First-principles data

compound, symmetry, system, theory, average volume per atom [Å³ per atom]
intermetallic HfTiWSn, #99, -, SOGGA, 18.0
intermetallic TiW6, #166, -, vdW-DF2, 17.0
intermetallic LaPdGa6, #123, -, SevenNet-l3i5 (machine-learned potential), 19.6
Au2In3, P-3m1, -, r²SCAN, 23.2
rubidium rhodium selenide (RbRhSe2), #160, -, PET-MAD-S 1.6+D3(BJ) (machine-learned potential), 23.6
Hf3Mo2WN6, R32, -, PET-MAD-S 1.6 (machine-learned potential), 12.6
niobium vanadium oxide (NbVO5), #11, -, r²SCAN+D3(BJ)-ATM, 12.1
lanthanum bismuth aluminum oxide (LaBiAl2O6), #146, -, r²SCAN, 11.0
NbVS3Te, #156, -, rVV10, 20.9
CsRbK2Br4, P2/m, -, PET-OMat-S+D3(BJ) (machine-learned potential), 39.8
HfSn3S3Se5, P3m1, +1.5% uniaxial strain along [11-20], r²SCAN+D3(BJ), 25.0
Hf2WAl3, R-3m, -, HSE06, 17.5